Computed values

1. N2O on unpassivated RuAl(110), molecular adsorbate, areal density 1.00 nm⁻²: r2SCAN+rVV10 (remark: at best metastable, as a reacted form is lower in r2SCAN+rVV10) surface distortion energy 0.22 eV, adsorbate contribution to the deformation energy 3.15 eV, adsorbate-surface interaction energy relative to the deformed fragments -4.55 eV, dispersion component of the adsorption energy from the nonlocal correlation functional -0.21 eV, zero-point vibrational energy difference upon adsorption -0.03 eV, largest harmonic wavenumber of the adsorbed species 1519 cm-1
2. SiMe3(NMe2) adsorbed on W(110), with half a layer of O in threefold hollows (2×1), coverage 0.88 per nm², intact: r2SCAN+rVV10 surface distortion energy 0.02 eV, adsorbate contribution to the deformation energy 0.08 eV, adsorbate-surface interaction energy relative to the deformed fragments -0.94 eV, dispersion component of the adsorption energy from the nonlocal correlation functional -0.59 eV